{"compound": "Ni5BaSi3", "space_group": "Cmcm, no. 63", "method": "r²SCAN", "cell volume per atom [Å³/atom]": 14.6}
{"compound": "MnCaRb2I6", "space_group": "R-3, no. 148", "method": "r²SCAN+U+rVV10", "cell volume per atom [Å³/atom]": 40.6}
{"compound": "BaAu5Si2", "space_group": "Immm", "method": "r²SCAN", "cell volume per atom [Å³/atom]": 20.5}
{"compound": "MoPuPaO6", "space_group": "P-31c, no. 163", "method": "r²SCAN+U", "cell volume per atom [Å³/atom]": 14.4}
{"compound": "ZrNiPdAl", "space_group": "P63mc", "method": "r²SCAN", "cell volume per atom [Å³/atom]": 15.8}
{"compound": "Zn3Ag4MgBa2", "space_group": "P-4m2, no. 115", "method": "r²SCAN", "cell volume per atom [Å³/atom]": 24.0}
{"compound": "CuTiMg14", "space_group": "P-6m2, no. 187", "method": "r²SCAN", "cell volume per atom [Å³/atom]": 21.1}
{"compound": "Pd3IrY2Ge4", "space_group": "P4mm, no. 99", "method": "r²SCAN", "cell volume per atom [Å³/atom]": 18.2}
{"compound": "TaCrO4", "space_group": "Pbcn, no. 60", "method": "r²SCAN+U", "cell volume per atom [Å³/atom]": 10.8}
{"compound": "C20H16N14Ni", "space_group": "P-1, no. 2", "method": "r²SCAN+rVV10", "cell volume per atom [Å³/atom]": 10.2}
{"compound": "Ga5Ir4Rh", "space_group": "P4/mmm, no. 123", "method": "r²SCAN", "cell volume per atom [Å³/atom]": 13.8}
{"compound": "Ra3Sb2S8", "space_group": "P-3m1", "method": "r²SCAN+rVV10", "cell volume per atom [Å³/atom]": 29.7}
{"compound": "CuAsF6", "space_group": "Fm-3m, no. 225", "method": "r²SCAN", "cell volume per atom [Å³/atom]": 14.7}
{"compound": "TiLi3NaS4", "space_group": "P-43m, no. 215", "method": "r²SCAN", "cell volume per atom [Å³/atom]": 22.9}
{"compound": "Pd2TiMg3", "space_group": "Fd-3m, no. 227", "method": "r²SCAN", "cell volume per atom [Å³/atom]": 17.9}
{"compound": "CsSbBr6", "space_group": "C2/m", "method": "r²SCAN+rVV10", "cell volume per atom [Å³/atom]": 37.1}